compound  space group  case  theory  remark  result
m-HfO₂ (1̄11) slab in vacuum (P21/c, 6 cation layers)  -  unpassivated, 44 Å² cell containing 2 Gd_Hf and 1 oxygen vacancy, dopants in the second cation layer from the surface  PBEsol on r2SCAN+rVV10 geometries  not checked against measurements; includes a move of the O vacancy to the surface  E_sol vs. Gd₂O₃ (bixbyite, consumed) and HfO₂ (monoclinic, released) 0.280 eV per Gd; change in the vacuum level difference across the slab relative to the undoped slab (surface closer to the dopants minus surface farther away) -0.32 eV
triply charged cation [Rh(NH₃)₄(H₂O)₂]³⁺ in water  -  octahedrally coordinated, singlet spin state  ωB97M-V/SMD//B3LYP-D4 with no outer waters  -  minimum Rh–NH₃ bond order (Wiberg) 0.41; highest Wiberg bond order from Rh to ammonia 0.51; Wiberg index of the rhodium–water bond 0.27
SiC  F-43m  W on Si's site at the Si core of the Lomer edge dislocation, Burgers vector 1/2⟨110⟩, line along ⟨110⟩, glide plane (001), core structure: 5/7 ring, one defect per 12.3 Å of line  dielectric-dependent r2SCAN hybrid on r2SCAN geometries  the same calculation in r2SCAN missed its lab check in Si; the crystal between the cell's cores is strongly sheared  binding energy to the dislocation (positive = attractive) for a mid-gap Fermi level, charge state +2 at the core and +1 in the bulk 1.41 eV
pristine Al(100) after an uptake of 0.8 F atoms nm⁻²  -  recoil ejection of F from the surface, PKA: outermost F with 2 F–Al bonds to the surface, direction: outward normal, cell: 1.27 nm², temperature: 0 K  r2SCAN molecular dynamics  not checked against measurements  estimated outward kinetic energy of the ejected F atom after a recoil of 7.637 eV 2.10 eV
Al diffusing along the Σ11 (113)[11̄0] STGB of fcc Ir  -  -  r²SCAN  this method missed its lab check  E_seg relative to the most stable bulk Ir site (negative = bound) -0.21 eV
metal-insulator-metal stack (amorphous Al₂O₃, TiN(001) electrodes)  -  added O atom (bonded to 6 Ti at 2.16 to 2.21 Å; 4.2 Å into the electrode from the electrode's outer plane) at O on N's site (4.2 Å into the electrode from the electrode's outer plane) in a stack  r²SCAN  one small model of the interface; the stack has a lower, rebuilt form  ground-state net Bader charge on the oxygen atom -1.46 e
elementary step Si₃H₈* → SiH₃SiH₂SiH₂* + H* on RuSi(110) (CsCl structure, Ru/Si termination) precovered with 7.2 Cl nm⁻²  -  0.97 nm² surface supercell  optB88-vdW//rev-vdW-DF2  the same calculation in rev-vdW-DF2 missed its lab check on clean surfaces' barriers; the barrier may be too high, as the path starts above the reactants' lowest state; the saddle has no imaginary mode on a rigid slab; the surface itself rearranges; the layer rearranges into a higher form than its reference, and a lower one may exist; any barrier to entering the layer is left out; the saddle is mainly another motion than the bond's breaking  saddle-point energy with respect to the gaseous reactant -1.01 eV
amorphous In-Ga-Zn oxide (In:Ga:Zn = 2:1:3)  -  Zn atom (bonded to 4 O; 3.82 Å from the defect) at an O vacancy (charge +2; the missing O was bonded to 2 In and 1 Zn; nearest metals Zn at 2.1 Å, In at 2.4 Å, In at 2.8 Å, Zn at 3.1 Å and Zn at 3.1 Å)  r²SCAN  such values missed their lab check; a learned potential made the glass; includes a lasting rearrangement of the glass  ⁶⁷Zn quadrupole coupling constant (C_Q) -15.5 MHz; ηQ 0.68